Simulation summary

| formula | space group | method | result |
|---|---|---|---|
| orthorhombic Y2IrZn | Amm2 | r2SCAN meta-GGA | field gradient Vzz (Zn) 5.70 ×10²¹ V/m²; field gradient's asymmetry (Zn) 0.63; quadrupole coupling size (Zn) 16.8 MHz; highest NQR line (Zn) 4.73 MHz |
| tetragonal YRhCuGe2 | I-4m2 | r2SCAN meta-GGA | field gradient Vzz (Y) -0.66 ×10²¹ V/m²; field gradient's asymmetry (Y) 0.00; field gradient Vzz (Rh) -1.88 ×10²¹ V/m²; field gradient's asymmetry (Rh) 0.00; field gradient Vzz (Cu) 1.91 ×10²¹ V/m²; field gradient's asymmetry (Cu) 0.00 |
| CdAmTiSbO7 | Imma | r2SCAN meta-GGA | field gradient Vzz (Sb) 7.08 ×10²¹ V/m²; field gradient's asymmetry (Sb) 0.46; quadrupole coupling size (Sb) 93.0 MHz; highest NQR line (Sb) 26.8 MHz |
| tetragonal V5Mn4Rh | P4/mmm | r2SCAN meta-GGA | field gradient Vzz (Rh) -1.63 ×10²¹ V/m²; field gradient's asymmetry (Rh) 0.00 |
| monoclinic Ag2SnSb | C2/m | r2SCAN meta-GGA | field gradient Vzz (Sn) -8.73 ×10²¹ V/m²; field gradient's asymmetry (Sn) 0.49; field gradient Vzz (Sb) -17.4 ×10²¹ V/m²; field gradient's asymmetry (Sb) 0.51; quadrupole coupling size (Sb) 228 MHz; highest NQR line (Sb) 65.3 MHz |
| monoclinic Sc4BBr3Cl2 | C2/m | r2SCAN meta-GGA | field gradient Vzz (B) -0.23 ×10²¹ V/m²; field gradient's asymmetry (B) 0.24; quadrupole coupling size (B) 0.223 MHz; highest NQR line (B) 0.113 MHz; field gradient Vzz (Cl) -0.86 ×10²¹ V/m²; field gradient's asymmetry (Cl) 0.40 |
| Ag2ZnAl | P4/mmm | r2SCAN meta-GGA | field gradient Vzz (Ag) 0.38 ×10²¹ V/m²; field gradient's asymmetry (Ag) 0.03; field gradient Vzz (Zn) -0.49 ×10²¹ V/m²; field gradient's asymmetry (Zn) 0.00; quadrupole coupling size (Zn) 1.45 MHz; highest NQR line (Zn) 0.436 MHz |
| orthorhombic SrNi2Zn2 | Fddd | r2SCAN meta-GGA | field gradient Vzz (Sr) -5.22 ×10²¹ V/m²; field gradient's asymmetry (Sr) 0.90; quadrupole coupling size (Sr) 38.5 MHz; highest NQR line (Sr) 5.97 MHz; field gradient Vzz (Ni) 2.72 ×10²¹ V/m²; field gradient's asymmetry (Ni) 0.68 |
| trigonal YMg2Ag2 | P-3m1 | r2SCAN meta-GGA | field gradient Vzz (Ag) -1.68 ×10²¹ V/m²; field gradient's asymmetry (Ag) 0.00 |
| rhombohedral Th2Zn17 | R-3m | r2SCAN meta-GGA | field gradient Vzz (Th) -4.06 ×10²¹ V/m²; field gradient's asymmetry (Th) 0.00; quadrupole coupling size (Th) 306 MHz; highest NQR line (Th) 91.7 MHz |
| rhombohedral Rb2BaMnI6 | R-3 | r²SCAN+U+rVV10 | field gradient Vzz (I) 19.7 ×10²¹ V/m²; field gradient's asymmetry (I) 0.05; quadrupole coupling size (I) 327 MHz; highest NQR line (I) 98.2 MHz |
| tetragonal Ca2MgF6 | P42/mnm | r2SCAN meta-GGA | field gradient Vzz (Ca) 2.40 ×10²¹ V/m²; field gradient's asymmetry (Ca) 0.16; quadrupole coupling size (Ca) 2.37 MHz; highest NQR line (Ca) 0.506 MHz; field gradient Vzz (Mg) 0.63 ×10²¹ V/m²; field gradient's asymmetry (Mg) 0.61 |
| orthorhombic CrNi2Rh3 | Cmmm | r2SCAN meta-GGA | field gradient Vzz (Cr) -1.84 ×10²¹ V/m²; field gradient's asymmetry (Cr) 0.28; quadrupole coupling size (Cr) 6.68 MHz; highest NQR line (Cr) 3.38 MHz |
| triclinic MgNiCo5O12 | P1 | r²SCAN+U+rVV10 | field gradient Vzz (Mg) -0.84 ×10²¹ V/m²; field gradient's asymmetry (Mg) 0.03; quadrupole coupling size (Mg) 4.02 MHz; highest NQR line (Mg) 1.21 MHz; field gradient Vzz (Ni) -1.78 ×10²¹ V/m²; field gradient's asymmetry (Ni) 0.05 |
| LiAgNp2O2Te2 | P-4m2 | r2SCAN meta-GGA | field gradient Vzz (Te) -13.1 ×10²¹ V/m²; field gradient's asymmetry (Te) 0.63 |
| tetragonal Y2Pt4CuSi3 | P-4m2 | r2SCAN meta-GGA | field gradient Vzz (Y) 2.26 ×10²¹ V/m²; field gradient's asymmetry (Y) 0.50; field gradient Vzz (Cu) 2.25 ×10²¹ V/m²; field gradient's asymmetry (Cu) 0.00; quadrupole coupling size (Cu) 12.0 MHz; highest NQR line (Cu) 5.98 MHz |
| orthorhombic MgZnV4O10 | Amm2 | r²SCAN+U | field gradient Vzz (Mg) -0.77 ×10²¹ V/m²; field gradient's asymmetry (Mg) 0.98; quadrupole coupling size (Mg) 3.72 MHz; highest NQR line (Mg) 0.986 MHz; field gradient Vzz (Zn) 1.90 ×10²¹ V/m²; field gradient's asymmetry (Zn) 0.80 |
| orthorhombic Ti3MoAu | Cmcm | r2SCAN meta-GGA | field gradient Vzz (Mo) -3.17 ×10²¹ V/m²; field gradient's asymmetry (Mo) 0.03; quadrupole coupling size (Mo) 1.68 MHz; highest NQR line (Mo) 0.505 MHz |
| tetragonal NaTlCdF6 | P42nm | r2SCAN meta-GGA | field gradient Vzz (Cd) 4.97 ×10²¹ V/m²; field gradient's asymmetry (Cd) 0.29 |
| W2C | Pnnm | r2SCAN meta-GGA | field gradient Vzz (W) -12.8 ×10²¹ V/m²; field gradient's asymmetry (W) 0.16; field gradient Vzz (C) -0.42 ×10²¹ V/m²; field gradient's asymmetry (C) 0.93 |
| hexagonal Zr3Rh2IrGa3 | P-62m | r2SCAN meta-GGA | field gradient Vzz (Zr) -1.44 ×10²¹ V/m²; field gradient's asymmetry (Zr) 0.43; quadrupole coupling size (Zr) 6.11 MHz; highest NQR line (Zr) 1.77 MHz; field gradient Vzz (Rh) 16.2 ×10²¹ V/m²; field gradient's asymmetry (Rh) 0.00 |
| Ba2CdIrO6 | Fm-3m | r2SCAN meta-GGA | field gradient Vzz (O) 9.40 ×10²¹ V/m²; field gradient's asymmetry (O) 0.00; quadrupole coupling size (O) 5.82 MHz; highest NQR line (O) 1.75 MHz |
| ScHf3Ni4 | Pm | r2SCAN meta-GGA | field gradient Vzz (Sc) -2.48 ×10²¹ V/m²; field gradient's asymmetry (Sc) 0.97; quadrupole coupling size (Sc) 13.2 MHz; highest NQR line (Sc) 2.54 MHz |
| orthorhombic LiGd4CuO8 | Cmmm | r2SCAN meta-GGA | field gradient Vzz (Li) 0.39 ×10²¹ V/m²; field gradient's asymmetry (Li) 0.01; quadrupole coupling size (Li) 0.377 MHz; highest NQR line (Li) 0.188 MHz; field gradient Vzz (Cu) -9.73 ×10²¹ V/m²; field gradient's asymmetry (Cu) 0.00 |